First-principles data

Calculations on the point defect O$_{\mathrm{i}}$ in Mn$_{5}$Sr$_{5}$O$_{13}$ (P4/m, #83) with r²SCAN+U yield a binding energy of a single interstitial O atom of 1.43 eV, a change in cell volume induced by one extra oxygen atom of -1.8 Å^3, a M$_{tot}$(host cell + one O atom) − M$_{tot}$(host cell) of 0.00 Bohr magnetons and a magnitude of ΔV on incorporation of one O atom of 1.8 Å^3. With HSE06, we obtain for AlGaO$_{3}$ (R32, #155) a formation energy of -2.53 eV atom⁻¹. With r²SCAN, we obtain for Zr$_{12}$Sn$_{2}$RuO$_{32}$P (I$\bar{4}$2m, #121) a formation energy of -3.18 eV atom⁻¹. With r²SCAN, we obtain for Nb20C15O4 (P2/m) a calculated density of 7.36 g/cm^3, a decomposition energy (negative if stable) of 111 meV/atom, an energy of cohesion of 7.43 eV atom⁻¹ and a density of states at the Fermi level of 0.30 per eV per atom.